Simulation summary

With SCAN, we obtain for hcp Mn (P63/mmc) a density of states within about 0.2 eV of the Fermi energy of 1.249 states/eV per atom and a Fermi velocity averaged over the Fermi surface of 3.273 10⁵ m/s. With DFT-LDA, we obtain for CaCo2Si2 (I4/mmm) (+1.2% biaxial strain in the (001) plane) a density of states within about 0.2 eV of the Fermi energy of 0.513 states/eV per atom, an energy difference ΔE with respect to the unstrained lattice of 3.706 meV atom⁻¹ and an average in-plane normal stress (+ tensile, − compressive) of 3.180 GPa. With vdW-DF2, we obtain for MoWAl (Cmcm) a density of states within about 0.2 eV of the Fermi energy of 0.603 states/eV per atom. With r²SCAN+D3(BJ)-ATM, we obtain for VNb2TaC4 (Pmmm) a density of states within about 0.2 eV of the Fermi energy of 0.400 states/eV per atom. Calculations on Ni2AuZn3 (P4/mmm) (using the Ni2AuCu3 cell parameters) with r2SCAN meta-GGA (remark: doubtful) yield a density of states within about 0.2 eV of the Fermi energy of 0.405 states/eV per atom. With r2SCAN meta-GGA, we obtain for Sc2Ni2Ge (Immm) a density of states within about 0.2 eV of the Fermi energy of 0.694 states/eV per atom. Calculations on beta-zirconium monosilicide with optPBE-vdW yield a density of states within about 0.2 eV of the Fermi energy of 0.285 states/eV per atom and a Fermi velocity averaged over the Fermi surface of 4.746 10⁵ m/s. With r2SCAN meta-GGA, we obtain for Co2AlGe2 (P-3m1) (+2% biaxial strain in the (0001) plane) a density of states within about 0.2 eV of the Fermi energy of 0.369 states/eV per atom, an energy difference ΔE with respect to the unstrained lattice of 8.075 meV atom⁻¹ and an average in-plane normal stress (+ tensile, − compressive) of 4.846 GPa. With HISS, we obtain for Tm2In (P63/mmc) (at 3 GPa) (remark: doubtful: the cells may be in different spin or electronic states, so their differences needn't come from the stated change) a density of states within about 0.2 eV of the Fermi energy of 0.541 states/eV per atom, a spin polarisation near the Fermi level of -34.69 % and a max. atomic spin moment m_s of 1.141 μB. Calculations on Mg2ScSn (P4/mmm) with DFT-LDA yield a density of states within about 0.2 eV of the Fermi energy of 0.388 states/eV per atom and a Fermi velocity averaged over the Fermi surface of 6.236 10⁵ m/s. Calculations on ordered WSi0.5Ge0.5 (Cmmm) with OFR2 yield a density of states within about 0.2 eV of the Fermi energy of 0.662 states/eV per atom and a Fermi velocity averaged over the Fermi surface of 6.574 10⁵ m/s. Calculations on ordered Mo0.25W0.75 (P2/m) (using the TiW3 cell parameters) with r²SCAN+D3(BJ)-ATM yield a density of states within about 0.2 eV of the Fermi energy of 0.428 states/eV per atom, a Fermi velocity averaged over the Fermi surface of 8.018 10⁵ m/s, a Drude plasma energy ħω_p averaged over directions of 7.696 eV and an orientation-averaged ρλ product of 7.968 10⁻¹⁶ Ω m². Calculations on Sr2CuZn (R3m) with r²SCAN+SOC yield a density of states within about 0.2 eV of the Fermi energy of 0.664 states/eV per atom and a Fermi velocity averaged over the Fermi surface of 5.221 10⁵ m/s. Calculations on ordered Hf0.5Ti0.5Fe2 (F-43m) with DFT-LDA (remark: doubtful) yield a density of states within about 0.2 eV of the Fermi energy of 1.102 states/eV per atom, a spin polarisation near the Fermi level of -9.11 % and a max. atomic spin moment m_s of 1.691 μB. Calculations on PdCu2Sn2 (P-6m2) with DFT-LDA yield a density of states within about 0.2 eV of the Fermi energy of 0.298 states/eV per atom. With DFT-LDA, we obtain for SrHgSn (P63mc) a density of states within about 0.2 eV of the Fermi energy of 0.122 states/eV per atom.